Relaxed structures from a DFT study of Mg on Ga's site next to a vacancy of Ga in GaN (P63mc)

They can include metastable forms and reference structures, such as a clean host or a free molecule. Learned potentials proposed many of the starting structures, and made any amorphous part.

A periodic cell (Ga76MgN78, charge -2, net moment 2 μB), relaxed in HSE06:
155
Lattice="11.1438 -2.7574 5.1846 -1.592 -8.2721 10.3692 6.3679 -5.5148 -10.3692" pbc="T T T"
N 7.959 -6.451 -8.411
Ga 6.364 -7.352 -7.782
N 9.546 -7.355 -5.824
N 12.707 -7.356 -5.824
N 6.365 -7.348 -5.825
N 4.766 -4.598 -5.811
Ga 6.379 -9.19 -5.189
Ga 9.542 -9.197 -5.172
Ga 4.775 -6.43 -5.182
Ga 7.959 -6.432 -5.189
Ga 11.132 -6.434 -5.184
N 6.386 -9.171 -3.243
N 9.569 -9.153 -3.225
N 12.737 -9.187 -3.229
N 15.915 -9.194 -3.227
N 4.784 -6.439 -3.227
N 7.967 -6.423 -3.232
N 11.15 -6.419 -3.232
N 3.202 -3.694 -3.223
N 6.374 -3.675 -3.237
Ga 7.968 -10.137 -2.6
Ga 11.136 -10.114 -2.6
Ga 14.327 -10.108 -2.595
Ga 4.798 -10.04 -2.565
Ga 6.382 -7.348 -2.59
Ga 9.561 -7.338 -2.589
Ga 12.737 -7.347 -2.59
Ga 15.929 -7.345 -2.591
Ga 4.782 -4.595 -2.597
Ga 7.963 -4.588 -2.597
N 4.779 -10 -0.665
N 11.144 -4.588 -0.652
N 7.972 -10.092 -0.632
N 11.15 -10.106 -0.639
N 14.327 -10.107 -0.639
N 3.172 -7.327 -0.641
N 6.385 -7.333 -0.636
N 9.559 -7.34 -0.634
N 12.735 -7.344 -0.636
N 4.787 -4.602 -0.639
N 7.964 -4.588 -0.642
N 3.205 -1.866 -0.639
N 6.438 -12.906 -0.407
Mg 4.729 -11.922 -0.038
Ga 8.011 -11.936 -0.021
Ga 11.162 -11.949 -0.007
Ga 14.339 -11.947 -0.004
Ga 3.192 -9.175 -0.008
Ga 6.368 -9.184 -0.003
Ga 9.555 -9.181 -0.004
Ga 12.737 -9.182 -0.002
Ga 4.781 -6.438 -0.004
Ga 7.968 -6.424 0.002
Ga 11.149 -6.415 0.013
Ga 14.327 -6.418 0.013
Ga 3.192 -3.687 -0.009
Ga 6.371 -3.676 -0.001
Ga 1.605 -0.967 -0.021
N 14.319 -11.928 1.944
N 3.182 -9.186 1.948
N 1.59 -6.432 1.948
N 3.187 -3.683 1.95
N 9.538 -3.698 1.942
N 9.545 -14.707 1.951
N 4.77 -11.947 2.023
N 7.973 -11.946 1.96
N 11.15 -11.948 1.953
N 6.366 -9.19 1.959
N 9.548 -9.199 1.954
N 12.732 -9.185 1.952
N 11.118 -6.46 1.96
N 4.773 -6.437 1.951
N 7.951 -6.441 1.956
N 6.364 -3.681 1.956
Ga 6.355 -12.864 2.57
Ga 9.554 -12.868 2.587
Ga 12.743 -12.87 2.589
Ga 4.772 -10.125 2.593
Ga 7.954 -10.114 2.588
Ga 11.144 -10.108 2.586
Ga 14.325 -10.095 2.593
Ga 3.179 -7.355 2.597
Ga 6.36 -7.359 2.595
Ga 9.545 -7.362 2.593
Ga 12.734 -7.334 2.583
Ga 1.593 -4.597 2.595
Ga 4.772 -4.602 2.596
Ga 7.958 -4.606 2.597
Ga 11.17 -4.581 2.584
Ga 3.179 -1.843 2.59
Ga 6.354 -1.841 2.593
N 14.231 -15.679 4.52
N 6.376 -12.872 4.547
N 9.555 -12.867 4.544
N 12.737 -12.868 4.543
N 1.596 -10.105 4.536
N 7.958 -10.111 4.547
N 11.142 -10.11 4.542
N 3.181 -7.355 4.537
N 6.36 -7.358 4.548
N 9.543 -7.362 4.549
N 12.731 -7.348 4.543
N 1.591 -4.589 4.533
N 4.769 -4.6 4.549
N 7.943 -4.617 4.55
N 4.774 -10.103 4.558
N 11.13 -4.607 4.551
Ga 12.724 -14.72 5.178
Ga 7.959 -11.952 5.177
Ga 4.775 -11.949 5.167
Ga 11.15 -11.95 5.181
Ga 3.176 -9.185 5.191
Ga 6.361 -9.193 5.186
Ga 9.55 -9.197 5.184
Ga 12.729 -9.181 5.183
Ga 4.761 -6.441 5.198
Ga 7.95 -6.444 5.186
Ga 11.136 -6.434 5.177
Ga 6.361 -3.68 5.185
Ga 9.54 -3.677 5.181
Ga 1.587 -6.433 5.254
N 12.731 -14.705 7.137
N 7.965 -11.946 7.131
N 11.149 -11.942 7.13
N 3.187 -9.191 7.141
N 6.372 -9.193 7.14
N 9.556 -9.193 7.137
N 1.697 -6.354 7.115
N 4.804 -6.437 7.145
N 7.968 -6.436 7.139
N 11.146 -6.436 7.132
Ga 9.561 -12.858 7.78
Ga 12.739 -12.866 7.778
Ga 1.555 -10.077 7.762
Ga 4.765 -10.105 7.77
Ga 7.961 -10.112 7.77
Ga 11.153 -10.112 7.788
Ga 6.373 -7.353 7.776
Ga 9.559 -7.351 7.77
Ga 3.14 -7.335 7.763
N 4.781 -10.113 9.728
N 7.962 -10.112 9.718
N 11.149 -10.109 9.73
N 3.224 -7.356 9.731
N 6.386 -7.355 9.73
N 9.56 -7.346 9.718
Ga 9.572 -9.199 10.337
Ga 7.97 -11.949 10.365
Ga 11.147 -11.939 10.439
Ga 3.182 -9.19 10.358
Ga 6.372 -9.194 10.363
N 9.313 -9.052 12.246
N 11.128 -12.074 12.3
N 6.345 -9.191 12.312
Ga 7.91 -10.16 12.989

A periodic cell (Ga76MgN78), relaxed in HSE06:
155
Lattice="11.1438 -2.7574 5.1846 -1.592 -8.2721 10.3692 6.3679 -5.5148 -10.3692" pbc="T T T"
N 7.957 -6.434 -8.417
Ga 6.367 -7.357 -7.781
N 6.367 -7.359 -5.822
N 9.55 -7.354 -5.818
N 12.71 -7.357 -5.78
N 4.779 -4.589 -5.823
Ga 6.42 -9.197 -5.181
Ga 9.564 -9.191 -5.177
Ga 4.805 -6.4 -5.182
Ga 7.966 -6.437 -5.182
Ga 11.143 -6.436 -5.166
N 6.354 -9.186 -3.231
N 9.555 -9.207 -3.22
N 12.736 -9.212 -3.219
N 15.914 -9.204 -3.219
N 4.775 -6.426 -3.237
N 7.96 -6.448 -3.239
N 11.142 -6.443 -3.217
N 3.183 -3.67 -3.238
N 6.382 -3.661 -3.197
Ga 4.785 -10.143 -2.566
Ga 7.949 -10.102 -2.59
Ga 11.151 -10.132 -2.599
Ga 14.323 -10.126 -2.606
Ga 9.557 -7.36 -2.588
Ga 12.737 -7.361 -2.599
Ga 15.908 -7.353 -2.604
Ga 6.368 -7.344 -2.586
Ga 4.767 -4.583 -2.575
Ga 8.005 -4.608 -2.584
N 4.732 -4.584 -0.66
N 8.065 -4.641 -0.678
N 6.315 -12.866 -0.644
N 11.165 -10.178 -0.638
N 4.767 -10.103 -0.626
N 7.929 -10.07 -0.638
N 14.326 -10.129 -0.638
N 9.578 -7.388 -0.639
N 12.748 -7.389 -0.638
N 3.185 -7.346 -0.628
N 6.366 -7.326 -0.637
N 11.188 -4.632 -0.631
N 3.225 -1.822 -0.64
Ga 4.731 -11.954 -0.003
Ga 7.835 -11.887 0.012
Ga 6.345 -9.153 0.003
Ga 9.552 -9.203 -0.006
Ga 12.728 -9.208 0.016
Ga 4.77 -6.4 -0.003
Ga 7.996 -6.43 -0.012
Ga 11.159 -6.444 -0.001
Ga 14.32 -6.435 -0.004
Ga 3.191 -3.676 0.005
Ga 1.583 -0.913 -0.005
Ga 10.962 -11.963 0.056
Ga 14.648 -11.806 0.137
Mg 6.433 -3.806 0.061
N 9.563 -9.192 1.94
N 7.967 -6.427 1.949
N 9.541 -14.695 1.963
N 4.766 -11.951 1.955
N 7.938 -11.946 1.957
N 11.131 -11.949 1.957
N 14.327 -11.939 1.972
N 3.182 -9.185 1.959
N 6.363 -9.182 1.957
N 12.739 -9.191 1.96
N 1.595 -6.431 1.954
N 4.774 -6.418 1.954
N 11.15 -6.438 1.956
N 3.181 -3.671 1.959
N 6.368 -3.658 2.043
N 9.562 -3.681 1.955
Ga 6.352 -12.869 2.596
Ga 9.534 -12.862 2.619
Ga 12.717 -12.927 2.585
Ga 4.768 -10.112 2.576
Ga 7.968 -10.105 2.566
Ga 11.148 -10.107 2.599
Ga 14.325 -10.083 2.624
Ga 3.188 -7.344 2.585
Ga 6.371 -7.33 2.571
Ga 9.554 -7.347 2.584
Ga 12.736 -7.343 2.598
Ga 1.596 -4.595 2.584
Ga 4.789 -4.574 2.606
Ga 7.968 -4.575 2.6
Ga 11.14 -4.588 2.581
Ga 3.18 -1.842 2.601
Ga 6.406 -1.82 2.607
N 6.363 -12.872 4.547
N 9.557 -12.872 4.549
N 1.603 -10.117 4.544
N 4.776 -10.117 4.534
N 7.995 -10.126 4.499
N 11.153 -10.109 4.54
N 3.188 -7.351 4.543
N 9.55 -7.353 4.543
N 6.371 -7.346 4.532
N 12.731 -7.342 4.55
N 1.61 -4.596 4.541
N 11.153 -4.6 4.546
N 14.317 -15.637 4.555
N 12.733 -12.843 4.56
N 4.773 -4.604 4.568
N 7.97 -4.606 4.573
Ga 6.407 -9.21 5.075
Ga 12.725 -14.704 5.153
Ga 7.968 -11.953 5.174
Ga 4.783 -11.949 5.182
Ga 11.147 -11.945 5.195
Ga 14.314 -11.941 5.191
Ga 3.181 -9.187 5.157
Ga 9.563 -9.194 5.174
Ga 12.735 -9.182 5.189
Ga 1.588 -6.435 5.177
Ga 4.771 -6.439 5.168
Ga 7.964 -6.437 5.173
Ga 11.141 -6.432 5.181
Ga 6.37 -3.676 5.181
Ga 9.557 -3.671 5.182
N 6.454 -9.247 6.99
N 12.731 -14.709 7.135
N 7.979 -11.974 7.099
N 11.144 -11.948 7.143
N 3.197 -9.179 7.135
N 9.577 -9.19 7.11
N 4.769 -6.465 7.145
N 1.566 -6.418 7.129
N 11.139 -6.434 7.14
N 7.939 -6.467 7.175
Ga 4.857 -10.064 7.587
Ga 6.36 -7.464 7.608
Ga 9.556 -12.872 7.794
Ga 12.732 -12.871 7.77
Ga 1.601 -10.109 7.767
Ga 8.01 -10.149 7.799
Ga 11.146 -10.113 7.788
Ga -0.029 -7.353 7.766
Ga 9.562 -7.378 7.762
Ga 3.132 -7.331 7.765
N 4.935 -9.102 9.445
N 5.549 -8.036 9.445
N 8.058 -10.18 9.658
N 11.17 -10.106 9.735
N 9.576 -7.371 9.722
N 3.008 -7.258 9.725
Ga 7.984 -11.917 10.349
Ga 11.148 -11.946 10.361
Ga 9.499 -9.248 10.362
Ga 3.078 -9.037 10.432
N 11.157 -11.948 12.326
N 9.541 -9.191 12.321
N 6.344 -9.184 12.429
Ga 7.9 -10.092 12.915

A periodic cell (Ga76MgN78, charge +2, net moment 2 μB), relaxed in HSE06:
155
Lattice="11.1438 -2.7574 5.1846 -1.592 -8.2721 10.3692 6.3679 -5.5148 -10.3692" pbc="T T T"
N 7.965 -6.425 -8.423
Ga 6.368 -7.333 -7.798
N 9.549 -7.352 -5.827
N 6.369 -7.344 -5.835
N 12.723 -7.344 -5.823
N 4.774 -4.602 -5.807
Ga 6.401 -9.206 -5.304
Ga 4.769 -6.437 -5.205
Ga 7.963 -6.44 -5.198
Ga 11.141 -6.434 -5.189
N 6.444 -9.239 -3.369
N 9.579 -9.19 -3.255
N 12.741 -9.188 -3.234
N 15.917 -9.18 -3.235
N 4.769 -6.462 -3.223
N 7.942 -6.463 -3.195
N 11.139 -6.433 -3.231
N 3.187 -3.691 -3.225
N 6.367 -3.692 -3.223
Ga 4.844 -10.071 -2.784
Ga 6.359 -7.445 -2.768
Ga 8.001 -10.14 -2.685
Ga 11.16 -10.115 -2.601
Ga 14.331 -10.104 -2.602
Ga 9.564 -7.367 -2.617
Ga 12.74 -7.352 -2.605
Ga 15.92 -7.344 -2.583
Ga 4.781 -4.611 -2.601
Ga 7.955 -4.603 -2.61
N 4.964 -9.117 -0.898
N 5.579 -8.045 -0.898
N 6.462 -12.909 -0.678
N 8.182 -10.241 -0.746
N 11.156 -10.111 -0.644
N 14.326 -10.11 -0.644
N 9.568 -7.364 -0.648
N 12.75 -7.354 -0.648
N 3.017 -7.263 -0.647
N 4.797 -4.655 -0.641
N 7.96 -4.597 -0.645
N 11.143 -4.596 -0.642
N 3.208 -1.866 -0.643
Ga 7.984 -12.024 0.014
Ga 11.162 -11.953 0.001
Ga 14.327 -11.944 -0.025
Ga 9.596 -9.183 0.027
Ga 12.742 -9.187 -0.011
Ga 4.59 -6.433 0.047
Ga 11.207 -6.422 0.002
Ga 14.339 -6.434 0.005
Ga 3.181 -3.684 -0.009
Ga 6.358 -3.685 0.013
Ga 1.619 -0.931 -0.013
Mg 4.801 -12.131 0.052
Ga 8.285 -6.26 0.127
N 9.555 -14.709 1.949
N 12.711 -9.175 1.939
N 11.13 -6.428 1.948
N 3.192 -3.676 1.939
N 9.552 -3.672 1.941
N 7.971 -11.959 1.957
N 4.777 -11.934 2.029
N 11.157 -11.947 1.958
N 14.343 -11.934 1.956
N 3.178 -9.179 1.959
N 9.548 -9.186 1.957
N 1.573 -6.432 1.957
N 4.763 -6.435 1.951
N 7.963 -6.426 1.961
N 6.37 -3.676 1.956
N 6.365 -9.189 2.215
Ga 6.366 -12.861 2.611
Ga 9.567 -12.879 2.593
Ga 12.748 -12.871 2.585
Ga 4.726 -10.141 2.636
Ga 8.003 -10.148 2.607
Ga 11.143 -10.115 2.594
Ga 14.279 -10.087 2.579
Ga 9.571 -7.367 2.63
Ga 3.16 -7.343 2.62
Ga 6.354 -7.305 2.609
Ga 12.728 -7.342 2.594
Ga 1.598 -4.59 2.568
Ga 4.775 -4.578 2.595
Ga 7.96 -4.553 2.621
Ga 11.145 -4.584 2.596
Ga 3.183 -1.832 2.582
Ga 6.368 -1.828 2.596
N 14.258 -15.635 4.514
N 9.559 -12.869 4.546
N 12.775 -12.854 4.545
N 1.593 -10.112 4.546
N 11.093 -10.108 4.542
N 3.191 -7.359 4.548
N 6.366 -7.345 4.549
N 12.707 -7.314 4.544
N 1.625 -4.61 4.508
N 4.786 -4.599 4.537
N 11.138 -4.572 4.545
N 6.377 -12.875 4.571
N 4.762 -10.109 4.579
N 7.946 -10.117 4.556
N 9.543 -7.347 4.56
N 7.953 -4.601 4.55
Ga 12.734 -14.71 5.186
Ga 4.777 -11.958 5.186
Ga 7.965 -11.956 5.193
Ga 11.136 -11.944 5.183
Ga 14.213 -11.797 5.24
Ga 3.176 -9.191 5.203
Ga 6.357 -9.191 5.191
Ga 9.521 -9.189 5.195
Ga 12.617 -9.128 5.198
Ga 1.597 -6.443 5.162
Ga 4.773 -6.429 5.192
Ga 7.953 -6.427 5.196
Ga 11.126 -6.397 5.191
Ga 3.2 -3.676 5.159
Ga 6.367 -3.667 5.184
Ga 9.535 -3.658 5.178
N 12.733 -14.7 7.14
N 7.955 -11.956 7.148
N 11.142 -11.946 7.135
N 3.185 -9.202 7.147
N 6.365 -9.194 7.142
N 9.542 -9.193 7.141
N 1.615 -6.458 7.103
N 4.782 -6.436 7.138
N 7.957 -6.431 7.141
N 11.139 -6.425 7.143
Ga 9.553 -12.869 7.771
Ga 12.719 -12.875 7.783
Ga 1.595 -10.119 7.776
Ga 4.776 -10.12 7.775
Ga 7.953 -10.11 7.774
Ga 11.128 -10.111 7.781
Ga 0.038 -7.371 7.777
Ga 3.199 -7.365 7.776
Ga 6.369 -7.355 7.776
Ga 9.544 -7.353 7.763
N 4.786 -10.136 9.729
N 7.964 -10.097 9.732
N 11.139 -10.113 9.733
N 3.228 -7.372 9.729
N 6.378 -7.355 9.73
N 9.551 -7.357 9.723
Ga 11.151 -11.95 10.369
Ga 7.994 -11.905 10.369
Ga 3.199 -9.21 10.366
Ga 6.362 -9.19 10.367
Ga 9.559 -9.19 10.366
N 11.146 -11.962 12.313
N 6.365 -9.183 12.313
N 9.566 -9.178 12.36
Ga 7.944 -10.102 12.973

A periodic cell (Ga76MgN78, charge +1, net moment 1 μB), relaxed in HSE06:
155
Lattice="11.1438 -2.7574 5.1846 -1.592 -8.2721 10.3692 6.3679 -5.5148 -10.3692" pbc="T T T"
N 7.968 -6.428 -8.419
Ga 6.369 -7.33 -7.798
N 9.551 -7.353 -5.824
N 6.369 -7.344 -5.834
N 12.728 -7.343 -5.82
N 4.772 -4.603 -5.801
Ga 6.401 -9.207 -5.306
Ga 4.767 -6.435 -5.205
Ga 7.964 -6.437 -5.197
Ga 11.142 -6.433 -5.186
N 6.444 -9.24 -3.375
N 9.577 -9.191 -3.254
N 12.739 -9.187 -3.231
N 15.917 -9.176 -3.23
N 4.765 -6.462 -3.226
N 7.94 -6.466 -3.194
N 11.138 -6.435 -3.227
N 3.186 -3.691 -3.221
N 6.368 -3.694 -3.223
Ga 4.842 -10.068 -2.786
Ga 6.354 -7.446 -2.768
Ga 7.997 -10.139 -2.677
Ga 11.157 -10.117 -2.597
Ga 14.332 -10.104 -2.604
Ga 9.563 -7.369 -2.611
Ga 12.742 -7.351 -2.601
Ga 15.93 -7.333 -2.577
Ga 4.783 -4.612 -2.601
Ga 7.955 -4.605 -2.609
N 4.946 -9.106 -0.924
N 5.56 -8.038 -0.924
N 6.462 -12.906 -0.676
N 8.179 -10.241 -0.745
N 11.153 -10.11 -0.64
N 14.324 -10.109 -0.644
N 9.566 -7.365 -0.645
N 12.748 -7.354 -0.644
N 3.013 -7.259 -0.646
N 4.798 -4.659 -0.639
N 7.959 -4.605 -0.642
N 11.143 -4.597 -0.638
N 3.208 -1.866 -0.64
Ga 7.981 -12.012 0.028
Ga 11.158 -11.952 0.003
Ga 14.323 -11.944 -0.028
Ga 9.581 -9.187 0.041
Ga 12.737 -9.188 -0.007
Ga 11.203 -6.425 0.006
Ga 14.339 -6.433 0.008
Ga 3.185 -3.687 -0.006
Ga 6.359 -3.689 0.015
Ga 1.619 -0.926 -0.01
Mg 4.815 -12.102 0.069
Ga 4.595 -6.444 0.054
Ga 8.278 -6.271 0.143
N 14.339 -11.933 1.95
N 12.707 -9.176 1.942
N 3.198 -3.679 1.942
N 9.55 -3.671 1.946
N 9.558 -14.707 1.953
N 7.973 -11.957 1.965
N 4.778 -11.935 2.045
N 11.157 -11.947 1.96
N 3.183 -9.182 1.961
N 6.37 -9.199 2.001
N 9.547 -9.188 1.965
N 1.575 -6.432 1.961
N 4.77 -6.44 1.954
N 7.963 -6.425 1.973
N 11.131 -6.427 1.953
N 6.371 -3.675 1.958
Ga 6.369 -12.855 2.612
Ga 9.558 -12.867 2.596
Ga 12.746 -12.869 2.587
Ga 4.825 -10.094 2.592
Ga 7.91 -10.097 2.571
Ga 11.127 -10.114 2.598
Ga 14.275 -10.086 2.582
Ga 6.356 -7.422 2.57
Ga 9.564 -7.373 2.631
Ga 3.171 -7.35 2.616
Ga 12.726 -7.343 2.597
Ga 1.602 -4.591 2.567
Ga 4.784 -4.596 2.596
Ga 7.956 -4.567 2.625
Ga 11.143 -4.585 2.599
Ga 3.187 -1.834 2.583
Ga 6.369 -1.829 2.598
N 14.272 -15.624 4.52
N 12.779 -12.853 4.546
N 11.095 -10.109 4.547
N 3.191 -7.359 4.549
N 6.368 -7.341 4.544
N 12.707 -7.313 4.548
N 1.626 -4.611 4.508
N 4.788 -4.597 4.54
N 11.139 -4.57 4.548
N 6.38 -12.878 4.576
N 9.564 -12.871 4.552
N 1.592 -10.113 4.551
N 4.761 -10.111 4.574
N 7.952 -10.122 4.557
N 9.545 -7.347 4.564
N 7.958 -4.595 4.557
Ga 12.739 -14.707 5.19
Ga 4.778 -11.946 5.177
Ga 7.967 -11.946 5.188
Ga 11.139 -11.944 5.187
Ga 14.222 -11.795 5.247
Ga 3.188 -9.198 5.194
Ga 6.359 -9.192 5.163
Ga 9.512 -9.196 5.189
Ga 12.616 -9.128 5.201
Ga 1.602 -6.445 5.162
Ga 4.785 -6.436 5.184
Ga 7.944 -6.431 5.188
Ga 11.123 -6.397 5.192
Ga 3.202 -3.678 5.16
Ga 6.369 -3.667 5.186
Ga 9.539 -3.65 5.182
N 12.733 -14.7 7.143
N 11.146 -11.949 7.14
N 3.184 -9.201 7.147
N 6.365 -9.195 7.137
N 9.544 -9.194 7.143
N 1.614 -6.457 7.104
N 4.78 -6.435 7.138
N 7.957 -6.43 7.141
N 11.141 -6.425 7.146
N 7.956 -11.961 7.152
Ga 9.554 -12.869 7.773
Ga 12.737 -12.873 7.785
Ga 1.597 -10.118 7.779
Ga 4.779 -10.119 7.769
Ga 7.951 -10.11 7.768
Ga 11.131 -10.112 7.781
Ga 0.038 -7.368 7.782
Ga 3.198 -7.365 7.778
Ga 6.368 -7.359 7.769
Ga 9.544 -7.355 7.76
N 4.786 -10.138 9.729
N 7.963 -10.1 9.731
N 11.139 -10.114 9.735
N 3.225 -7.373 9.732
N 6.375 -7.357 9.728
N 9.55 -7.358 9.721
Ga 11.153 -11.951 10.371
Ga 7.99 -11.909 10.372
Ga 3.199 -9.207 10.369
Ga 6.362 -9.191 10.366
Ga 9.558 -9.192 10.365
N 11.145 -11.96 12.317
N 6.366 -9.183 12.315
N 9.566 -9.176 12.358
Ga 7.946 -10.101 12.978

A periodic cell (Ga76MgN78), relaxed in HSE06:
155
Lattice="11.1438 -2.7574 5.1846 -1.592 -8.2721 10.3692 6.3679 -5.5148 -10.3692" pbc="T T T"
N 7.968 -6.428 -8.422
Ga 6.372 -7.33 -7.8
N 9.551 -7.353 -5.828
N 6.373 -7.347 -5.84
N 12.732 -7.342 -5.822
N 4.774 -4.605 -5.803
Ga 6.409 -9.21 -5.297
Ga 4.773 -6.439 -5.204
Ga 7.965 -6.438 -5.198
Ga 11.142 -6.433 -5.191
N 6.455 -9.247 -3.382
N 9.579 -9.19 -3.261
N 12.74 -9.189 -3.233
N 15.919 -9.175 -3.233
N 4.77 -6.465 -3.227
N 7.94 -6.467 -3.197
N 11.14 -6.435 -3.232
N 3.189 -3.692 -3.222
N 6.369 -3.697 -3.221
Ga 4.859 -10.065 -2.785
Ga 6.361 -7.464 -2.764
Ga 8.011 -10.149 -2.572
Ga 11.147 -10.113 -2.584
Ga 14.332 -10.102 -2.602
Ga 9.563 -7.378 -2.61
Ga 12.741 -7.353 -2.603
Ga 15.934 -7.332 -2.581
Ga 4.785 -4.617 -2.602
Ga 7.956 -4.611 -2.609
N 4.936 -9.103 -0.927
N 5.55 -8.036 -0.927
N 6.474 -12.913 -0.68
N 8.059 -10.18 -0.713
N 11.171 -10.106 -0.637
N 14.333 -10.109 -0.644
N 9.577 -7.371 -0.649
N 12.755 -7.353 -0.646
N 3.009 -7.258 -0.647
N 4.798 -4.664 -0.64
N 7.96 -4.614 -0.64
N 11.144 -4.601 -0.64
N 3.211 -1.873 -0.642
Ga 7.985 -11.917 -0.023
Ga 11.149 -11.947 -0.011
Ga 14.326 -11.945 -0.03
Ga 9.5 -9.248 -0.009
Ga 12.733 -9.193 -0.01
Ga 11.197 -6.44 0.001
Ga 14.341 -6.434 0.005
Ga 3.185 -3.689 -0.009
Ga 6.361 -3.694 0.013
Ga 1.629 -0.916 -0.014
Mg 4.842 -12.078 0.059
Ga 4.595 -6.448 0.054
Ga 8.281 -6.292 0.135
N 14.342 -11.936 1.948
N 9.542 -9.191 1.949
N 12.711 -9.176 1.942
N 3.197 -3.678 1.938
N 9.552 -3.669 1.945
N 9.559 -14.71 1.953
N 7.971 -11.953 1.952
N 4.777 -11.931 2.041
N 11.159 -11.949 1.954
N 3.174 -9.18 1.96
N 1.571 -6.432 1.955
N 4.764 -6.434 1.954
N 7.961 -6.424 1.969
N 11.131 -6.429 1.951
N 6.372 -3.676 1.957
N 6.345 -9.184 2.057
Ga 7.901 -10.092 2.543
Ga 9.549 -12.861 2.579
Ga 12.746 -12.866 2.58
Ga 6.377 -12.848 2.598
Ga 4.815 -10.093 2.604
Ga 11.116 -10.111 2.579
Ga 14.277 -10.089 2.578
Ga 6.351 -7.413 2.582
Ga 9.562 -7.386 2.616
Ga 3.168 -7.348 2.616
Ga 12.726 -7.345 2.592
Ga 1.601 -4.591 2.563
Ga 4.781 -4.593 2.597
Ga 7.958 -4.569 2.621
Ga 11.145 -4.587 2.596
Ga 3.187 -1.832 2.581
Ga 6.37 -1.828 2.595
N 14.285 -15.614 4.522
N 9.562 -12.872 4.544
N 12.778 -12.852 4.542
N 1.591 -10.112 4.549
N 11.092 -10.109 4.538
N 3.19 -7.357 4.547
N 12.706 -7.313 4.544
N 1.628 -4.612 4.497
N 4.787 -4.594 4.538
N 11.143 -4.569 4.546
N 6.379 -12.878 4.57
N 4.751 -10.114 4.586
N 7.95 -10.122 4.552
N 6.366 -7.328 4.557
N 9.544 -7.346 4.556
N 7.962 -4.589 4.554
Ga 12.744 -14.706 5.188
Ga 4.779 -11.948 5.178
Ga 7.966 -11.943 5.18
Ga 11.136 -11.943 5.177
Ga 14.222 -11.795 5.245
Ga 3.184 -9.193 5.201
Ga 6.358 -9.189 5.15
Ga 9.508 -9.197 5.179
Ga 12.612 -9.13 5.195
Ga 1.601 -6.438 5.172
Ga 4.78 -6.43 5.192
Ga 7.947 -6.427 5.188
Ga 11.122 -6.396 5.185
Ga 3.196 -3.68 5.171
Ga 6.368 -3.668 5.187
Ga 9.547 -3.643 5.179
N 12.734 -14.7 7.142
N 7.955 -11.962 7.148
N 11.143 -11.949 7.134
N 3.184 -9.2 7.149
N 6.364 -9.194 7.132
N 9.543 -9.193 7.137
N 1.613 -6.459 7.096
N 4.777 -6.434 7.141
N 7.959 -6.428 7.141
N 11.141 -6.424 7.139
Ga 9.552 -12.871 7.771
Ga 12.733 -12.872 7.783
Ga 1.598 -10.117 7.779
Ga 4.778 -10.118 7.768
Ga 7.949 -10.11 7.762
Ga 11.129 -10.111 7.778
Ga 0.047 -7.366 7.783
Ga 3.189 -7.358 7.792
Ga 6.365 -7.357 7.767
Ga 9.545 -7.355 7.758
N 4.789 -10.147 9.728
N 7.964 -10.104 9.728
N 11.14 -10.115 9.729
N 3.23 -7.389 9.735
N 6.38 -7.359 9.726
N 9.553 -7.359 9.716
Ga 11.151 -11.951 10.369
Ga 7.99 -11.915 10.369
Ga 3.2 -9.202 10.365
Ga 6.362 -9.192 10.362
Ga 9.56 -9.192 10.364
N 11.145 -11.963 12.313
N 6.369 -9.184 12.313
N 9.567 -9.176 12.354
Ga 7.952 -10.098 12.977
